Computed values

Calculations on BaFe7O9 in Pmm2 with r2SCAN meta-GGA yield a calculated band gap on the k-point mesh, which may exceed the true gap (0 if below 0.1 eV) of 0.00 eV.
Measurements on Zr (hexagonal, P63/mmc) find a band gap of 0 eV (a metal, no gap). Calculations on fcc Zr with DFT (PBE) yield a calculated E$_{gap}$ of 0.00 eV.
With r2SCAN meta-GGA, we obtain for GePb$_{3}$ in P$\bar{4}$m2 a V/N of 36.8 Å^3/atom.
Calculations on SrPbTi2O6 in Pmm2 (-2.25% biaxial strain in the (010) plane) with DFT (PBEsol) yield a V/N of 11.8 Å^3/atom.
Calculations on Mn$_{3}$CoNi$_{4}$ in Cmmm (+1.6% (001) biaxial strain) with DFT (PBE) yield a maximum local spin moment of 3.444 μB and an average in-plane stress (tensile positive) of 4.723 GPa.
Calculations on Mo$_{2}$NbCN$_{2}$ in Pm with DFT (PBEsol) yield an electronic DOS in a window of about ±0.2 eV centered on the Fermi energy of 0.420 states/eV per atom.
With DFT (PBEsol), we obtain for SiC in R3m (under an applied pressure of 9 GPa) an electronic DOS in a window of about ±0.2 eV centered on the Fermi energy of 0.151 states/eV per atom.
With DFT (PBEsol), we obtain for Fe$_{2}$Co$_{3}$PtNi$_{2}$ in Pmmm a cell length a of 3.554 Å, a b lattice parameter of 3.568 Å, a length of lattice vector c of 7.090 Å, a ρ of 11.10 g/cm^3 and a nearest-neighbor distance averaged over all atoms of 2.466 Å.